When monoclinic Ta2O5 [Cm, no. 8] is calculated with DFT-r2SCAN, the mean phonon frequency ⟨ω⟩ for Ta atoms is 181 1/cm and the mean phonon frequency ⟨ω⟩ for O atoms is 476 1/cm. We ran DFT-r2SCAN on SrMg2S3 [P-3m1] and found that its mean phonon frequency ⟨ω⟩ for Sr atoms is 134 1/cm, its mean phonon frequency ⟨ω⟩ for Mg atoms is 198 1/cm and its mean phonon frequency ⟨ω⟩ for S atoms is 219 1/cm. When Sc4BiS2 [Cmcm] is calculated with DFT-r2SCAN, the mean phonon frequency ⟨ω⟩ for Sc atoms is 191 1/cm, the mean phonon frequency ⟨ω⟩ for Bi atoms is 86 1/cm and the mean phonon frequency ⟨ω⟩ for S atoms is 285 1/cm. When trigonal Ca2Al2Se5 [P-3m1, no. 164] is calculated with r²SCAN+rVV10, the mean phonon frequency ⟨ω⟩ for Ca atoms is 199 1/cm, the mean phonon frequency ⟨ω⟩ for Al atoms is 289 1/cm and the mean phonon frequency ⟨ω⟩ for Se atoms is 137 1/cm. We ran r²SCAN+U on rhombohedral Ag7NiF12 [R-3, no. 148] and found that its phonon band centre is 183 1/cm, its Debye temperature ΘD based on the mean phonon frequency ⟨ω⟩ is 352 K, its widest phononic band gap is 31 1/cm, its zero-point energy (ZPE) is 34.1 meV atom⁻¹ and its constant-volume specific heat (Cv, 298 K) is 0.440 J/g·K. We ran DFT-r2SCAN on SrSO3 [P21/m] and found that its mean phonon frequency ⟨ω⟩ for Sr atoms is 125 1/cm, its mean phonon frequency ⟨ω⟩ for S atoms is 518 1/cm and its mean phonon frequency ⟨ω⟩ for O atoms is 445 1/cm. When tetragonal YScOSe2 [P4/nmm, no. 129] is calculated with DFT-r2SCAN, the mean phonon frequency ⟨ω⟩ for Y atoms is 176 1/cm, the mean phonon frequency ⟨ω⟩ for Sc atoms is 194 1/cm, the mean phonon frequency ⟨ω⟩ for O atoms is 437 1/cm and the mean phonon frequency ⟨ω⟩ for Se atoms is 129 1/cm. We ran r²SCAN+U on norrishite (KLiMn2Si4O12) and found that its mean phonon frequency ⟨ω⟩ for K atoms is 90 1/cm, its mean phonon frequency ⟨ω⟩ for Li atoms is 345 1/cm, its mean phonon frequency ⟨ω⟩ for Mn atoms is 279 1/cm, its mean phonon frequency ⟨ω⟩ for Si atoms is 595 1/cm and its mean phonon frequency ⟨ω⟩ for O atoms is 511 1/cm. When CdZn2S3 [Cc] is calculated with DFT-r2SCAN, the mean phonon frequency ⟨ω⟩ for Cd atoms is 102 1/cm, the mean phonon frequency ⟨ω⟩ for Zn atoms is 147 1/cm and the mean phonon frequency ⟨ω⟩ for S atoms is 267 1/cm. When orthorhombic Ru2Si3 is calculated with DFT-r2SCAN, the mean phonon frequency ⟨ω⟩ for Ru atoms is 223 1/cm and the mean phonon frequency ⟨ω⟩ for Si atoms is 316 1/cm. We ran DFT-r2SCAN on cubic SnGe7 [P-43m, no. 215] and found that its mean phonon frequency ⟨ω⟩ for Sn atoms is 142 1/cm and its mean phonon frequency ⟨ω⟩ for Ge atoms is 183 1/cm. We ran r²SCAN+rVV10 on orthorhombic SiS2 and found that its mean phonon frequency ⟨ω⟩ for Si atoms is 393 1/cm and its mean phonon frequency ⟨ω⟩ for S atoms is 260 1/cm. When monoclinic BaBi2O4 [C2/m, no. 12] is calculated with r²SCAN+rVV10, the mean phonon frequency ⟨ω⟩ for Ba atoms is 103 1/cm, the mean phonon frequency ⟨ω⟩ for Bi atoms is 111 1/cm and the mean phonon frequency ⟨ω⟩ for O atoms is 359 1/cm. When monoclinic Ba3Ti2MoO9 [C2/m, no. 12] is calculated with r²SCAN+U, the mean phonon frequency ⟨ω⟩ for Ba atoms is 118 1/cm, the mean phonon frequency ⟨ω⟩ for Ti atoms is 281 1/cm, the mean phonon frequency ⟨ω⟩ for Mo atoms is 242 1/cm and the mean phonon frequency ⟨ω⟩ for O atoms is 383 1/cm. When monoclinic TlV5S8 [Cm, no. 8] is calculated with DFT-r2SCAN, the mean phonon frequency ⟨ω⟩ for Tl atoms is 36 1/cm, the mean phonon frequency ⟨ω⟩ for V atoms is 213 1/cm and the mean phonon frequency ⟨ω⟩ for S atoms is 262 1/cm. We ran DFT-r2SCAN on monoclinic Na2Ti3O7 [P21/m, no. 11] and found that its mean phonon frequency ⟨ω⟩ for Na atoms is 156 1/cm, its mean phonon frequency ⟨ω⟩ for Ti atoms is 330 1/cm and its mean phonon frequency ⟨ω⟩ for O atoms is 427 1/cm. We ran DFT-r2SCAN on hexagonal Ta5S8 [P63/mmc, no. 194] and found that its mean phonon frequency ⟨ω⟩ for Ta atoms is 149 1/cm and its mean phonon frequency ⟨ω⟩ for S atoms is 312 1/cm. We ran r²SCAN+rVV10 on monoclinic In2ZrS3 [P21/m, no. 11] and found that its phonon band centre is 156 1/cm, its Debye temperature ΘD based on the mean phonon frequency ⟨ω⟩ is 300 K, its widest phononic band gap is 0 1/cm, its zero-point energy (ZPE) is 29.1 meV atom⁻¹ and its constant-volume specific heat (Cv, 298 K) is 0.337 J/g·K. We ran DFT-r2SCAN on trigonal Nd2O2Se [P-3m1, no. 164] and found that its mean phonon frequency ⟨ω⟩ for Nd atoms is 140 1/cm, its mean phonon frequency ⟨ω⟩ for O atoms is 378 1/cm and its mean phonon frequency ⟨ω⟩ for Se atoms is 144 1/cm. When monoclinic VTe2 [C2/m, no. 12] is calculated with r²SCAN+rVV10, the mean phonon frequency ⟨ω⟩ for V atoms is 175 1/cm and the mean phonon frequency ⟨ω⟩ for Te atoms is 109 1/cm. We ran DFT-r2SCAN on monoclinic BaAs2O6 [C2/c, no. 15] and found that its mean phonon frequency ⟨ω⟩ for Ba atoms is 97 1/cm, its mean phonon frequency ⟨ω⟩ for As atoms is 312 1/cm and its mean phonon frequency ⟨ω⟩ for O atoms is 477 1/cm. We ran DFT-r2SCAN on orthorhombic Mg2RhIrO8 [Cmmm, no. 65] and found that its mean phonon frequency ⟨ω⟩ for Mg atoms is 314 1/cm, its mean phonon frequency ⟨ω⟩ for Rh atoms is 260 1/cm, its mean phonon frequency ⟨ω⟩ for Ir atoms is 206 1/cm and its mean phonon frequency ⟨ω⟩ for O atoms is 467 1/cm. When monoclinic SnN2S2 [C2/m, no. 12] is calculated with r²SCAN+rVV10, the mean phonon frequency ⟨ω⟩ for Sn atoms is 142 1/cm, the mean phonon frequency ⟨ω⟩ for N atoms is 464 1/cm and the mean phonon frequency ⟨ω⟩ for S atoms is 248 1/cm. When monoclinic Mg2CdTe3 [Cc, no. 9] is calculated with r²SCAN+rVV10, the mean phonon frequency ⟨ω⟩ for Mg atoms is 228 1/cm, the mean phonon frequency ⟨ω⟩ for Cd atoms is 94 1/cm and the mean phonon frequency ⟨ω⟩ for Te atoms is 98 1/cm.